First-principles data

Compound  Case  Theory  Remark  Energetically favored charge state with the Fermi level at the top of the valence band of amorphous In₂O₃ [e]  Stable charge state at the CBM of amorphous In₂O₃ [e]
substitutional Si on an In site with added H near the amorphous HfO₂/amorphous In₂O₃ interface  3.1 Å into the a-In₂O₃ from interface 1  HISS  one site in one model; shallow levels aren't counted; includes a wider rearrangement of the stack  4  2